formula & space group & system & theory & remark & result \\
\hline
tetragonal SrRh₂SiGe & P4/nmm & (110) face, 6.3 Å thick layer & GGA-PBEsol & - & theoretical electronic band gap 0.00 eV \\
monoclinic Ca₃Ga₄Al₂ & C2/m & (010) face, 6.6 Å thick layer & HSE & doubtful: it includes the strain energy of another functional's geometry & surface energy 1.00 J m⁻² \\
tetragonal AgZn₂Ga & P4/mmm & (110) face, 7.2 Å thick layer & HISS & - & electron work function 4.46 eV \\
orthorhombic Mg₅BeNiO₈ & Immm & - & HSE12 & - & incompressibility 165 GPa \\
triclinic ordered GaAlTe₂.₅Se₀.₅ & P1 & - & GW (G0W0@HSE06) & - & theoretical electronic band gap 1.87 eV \\
cubic NaBi₂ & Fd-3m & - & r²SCAN & doubtful & density of states within about 0.4 eV of the Fermi energy 0.522 states/eV per atom \\
Y4AsSe3 & I4/mmm & N substituting for Se (site 1 of 2), 1 in 12 & GGA-PBEsol & - & substitution energy E_sub 1.04 eV \\
rhombohedral HfTa₂NbC₄ & R3m & (11-20) face, 7.9 Å thick layer & v2-sregTM & - & electron work function 3.79 eV \\
rhombohedral Mg₃Ni₂In₂ & R-3m & - & GGA-PBEsol & - & wavenumber of the lowest-lying optical phonon at the Brillouin zone centre (negative if imaginary) 77.80 cm-1 \\
Ba2TeSeS2 & Pm & - & r²SCAN+D3(BJ) & - & mean atomic volume 31.8 Å³ per atom \\
tetragonal MgLa₂CBi & P4/mmm & C_Bi⁰ defect, cell size N_atoms = 40 & SCAN+rVV10 & doubtful & density of states within about 0.4 eV of the Fermi energy 0.389 states/eV per atom \\
monoclinic ZrGa₂Al₃ & C2/c & (001) face, 3.9 Å thick layer & DFT-LDA & - & electron work function 4.37 eV \\